DFT results

[SCAN+rVV10] PdFe4Pt2 (Cm): calculated band gap = 0.00 eV
[r²SCAN] CaIrP (I41md), (100) surface, 8.3 Å film: calculated band gap = 0.00 eV